Computed values

| Formula | Theory | Remark | Thermochemical threshold energy at 0 K [eV] |
|---|---|---|---|
| gas-phase ion-pair formation e⁻ + InMe2(StBu) → InMe(StBu)⁺ + CH3⁻ + e⁻ | B2GP-PLYP-D3(BJ)//ωB97X-D3(BJ) | not checked against measurements | 8.66 |
| gas-phase dissociative electron attachment e⁻ + Si(OtBu) → Si + OtBu⁻ | B2GP-PLYP-D3(BJ)//ωB97X-D3(BJ) | not checked against measurements | 2.81 |